Computed values

| Crystal | Case | Theory | Remark | Result |
|---|---|---|---|---|
| amorphous phase of In-Ga-Zn-O with 3:1:2 cation stoichiometry | O atom (bonded to 2 In and 2 Zn; 3.75 Å from the defect) at an O vacancy holding two H (charge 0; as two H on metals; the missing O was bonded to 4 In; nearest metals In at 2.1 Å, In at 2.2 Å, In at 2.5 Å, In at 2.5 Å and Ga at 3.6 Å) | r²SCAN | not checked against measurements; a learned potential made the glass; with the core hole its sign may differ | initial-state O 1s core-level shift (CLS) from the mean O binding energy in the defect-free film 0.25 eV; initial-state O 1s core-level binding energy shift relative to the same atom in the defect-free structure 0.30 eV |
| amorphous gallium zinc oxide with an atomic Ga:Zn ratio of 1:1 | Ga atom (with a share of the trapped electrons; neighbours O at 1.90, 1.91 and 2.09 Å; nearest metal Zn at 2.52 Å; 1.62 Å from the defect) at an O vacancy (charge 0; the missing O was bonded to 2 Ga and 1 Zn; nearest metals Zn at 1.5 Å, Ga at 1.6 Å, Ga at 2.5 Å, Zn at 3.0 Å and Ga at 3.3 Å) | r²SCAN | a learned potential made the glass | excess s-electron population in the atomic sphere over that of the same atom in the absence of the defect 0.13 |